{"formula": "CaMgPd intermetallic", "case": "(100) slab, about 14 Å thick, with Sn for the outermost Mg", "xc": "DFT (PBEsol)", "remark": "doubtful", "density of states within about 0.2 eV of the Fermi level [states/eV per atom]": 0.467}
{"formula": "cubic LiMoOsAl intermetallic", "sg": "F-43m", "case": "(110) surface, 6.4 Å film", "xc": "DFT (r2SCAN)", "density of states within about 0.2 eV of the Fermi level [states/eV per atom]": 0.831}
{"formula": "Heusler V3Al", "case": "(110) surface, 4.2 Å film", "xc": "DFT (PBEsol)", "density of states within about 0.2 eV of the Fermi level [states/eV per atom]": 1.078}
{"formula": "tetragonal TaRh intermetallic", "sg": "P4/nmm", "xc": "DFT (r2SCAN)", "density of states within about 0.2 eV of the Fermi level [states/eV per atom]": 0.844}
{"formula": "vanadium nickel phosphide (V4Ni2P3)", "case": "(010) slab, about 10 Å thick ({10-10} on the underlying hexagonal axes)", "xc": "HSEsol", "density of states within about 0.2 eV of the Fermi level [states/eV per atom]": 0.475}
{"formula": "tetragonal Ti2RuNi2Al5 intermetallic", "sg": "P4/mmm", "xc": "DFT (r2SCAN)", "density of states within about 0.2 eV of the Fermi level [states/eV per atom]": 0.547}
{"formula": "monoclinic Sc5SbSe5", "sg": "C2/m", "case": "(100) surface, 17.3 Å film", "xc": "DFT (r2SCAN)", "density of states within about 0.2 eV of the Fermi level [states/eV per atom]": 0.408}
{"formula": "Ge2Te3", "sg": "R-3m", "case": "(11-20) surface, 10.1 Å film", "xc": "WC", "density of states within about 0.2 eV of the Fermi level [states/eV per atom]": 0.439}
{"formula": "TaAl6", "sg": "I4/mmm", "xc": "hybrid DFT (HSE06)", "density of states within about 0.2 eV of the Fermi level [states/eV per atom]": 0.284}
{"formula": "orthorhombic InGa2N2As", "sg": "Imm2", "xc": "MS-B86bl", "density of states within about 0.2 eV of the Fermi level [states/eV per atom]": 0.117}
{"formula": "TaIr", "sg": "I41/amd", "case": "(001) surface, 10.4 Å film", "xc": "mBEEF", "density of states within about 0.2 eV of the Fermi level [states/eV per atom]": 0.819}
{"formula": "Pt4CuAl3", "sg": "Fmmm", "case": "(100) surface, 5.9 Å film", "xc": "DFT (PBEsol)", "remark": "doubtful", "density of states within about 0.2 eV of the Fermi level [states/eV per atom]": 0.486}
{"formula": "Y2ZrSb3", "sg": "I4/mmm", "case": "(100) surface, 8.5 Å film", "xc": "DFT-LDA", "density of states within about 0.2 eV of the Fermi level [states/eV per atom]": 0.517}
{"formula": "monoclinic lithium vanadium titanium selenide (LiVTiSe4)", "sg": "Cm", "xc": "MS-PBEl", "density of states within about 0.2 eV of the Fermi level [states/eV per atom]": 0.213, "spin polarisation near the Fermi level [%]": 68.36, "largest spin moment on one atom [μB]": 1.765}
{"formula": "Mg2PdAl", "sg": "P63/mmc", "case": "(0001) surface, 17.2 Å film", "xc": "BLYP", "density of states within about 0.2 eV of the Fermi level [states/eV per atom]": 0.325}
{"formula": "niobium vanadium carbide (Nb4V2C3)", "case": "(10-10) slab, about 9 Å thick ({11-20} on the underlying hexagonal axes), with W for the outermost Nb", "xc": "DFT (r2SCAN)", "density of states within about 0.2 eV of the Fermi level [states/eV per atom]": 0.519, "spin polarisation near the Fermi level [%]": 16.22, "largest spin moment on one atom [μB]": 1.206}
{"formula": "monoclinic Fe2IrRh6 intermetallic", "sg": "C2/m", "xc": "DFT-LDA", "density of states within about 0.2 eV of the Fermi level [states/eV per atom]": 1.278, "spin polarisation near the Fermi level [%]": 20.65, "largest spin moment on one atom [μB]": 2.701}
{"formula": "Pd2InGa", "sg": "P4/mmm", "case": "(110) surface, 8.7 Å film", "xc": "MVS", "density of states within about 0.2 eV of the Fermi level [states/eV per atom]": 0.355}
{"formula": "orthorhombic Zr6C2O", "sg": "Pnnm", "case": "(010) surface, 11.3 Å film", "xc": "DFT (PBEsol)", "density of states within about 0.2 eV of the Fermi level [states/eV per atom]": 0.911}
{"formula": "orthorhombic ordered PtGe0.5Sn0.5", "sg": "Pmmn", "case": "(100) surface, 4.0 Å film", "xc": "DFT (r2SCAN)", "density of states within about 0.2 eV of the Fermi level [states/eV per atom]": 0.544}
{"formula": "yttrium aluminum carbide (Y6Al2C)", "case": "(111) slab, about 11 Å thick (on the ordered crystal's own axes)", "xc": "DFT (PBEsol)", "density of states within about 0.2 eV of the Fermi level [states/eV per atom]": 0.740}
{"formula": "tetragonal tungsten arsenide (W5As4)", "sg": "I4/m", "case": "(110) surface, 20.3 Å film", "xc": "DFT (r2SCAN)", "density of states within about 0.2 eV of the Fermi level [states/eV per atom]": 0.412}
{"formula": "tetragonal ZrAg2 intermetallic", "sg": "I4/mmm", "case": "(100) surface, 8.8 Å film", "xc": "hybrid DFT (HSE06)", "density of states within about 0.2 eV of the Fermi level [states/eV per atom]": 0.423}
{"formula": "monoclinic Ca3Cu2Al7 intermetallic", "sg": "C2/m", "case": "(100) surface, 13.5 Å film", "xc": "DFT (PBEsol)", "density of states within about 0.2 eV of the Fermi level [states/eV per atom]": 0.474}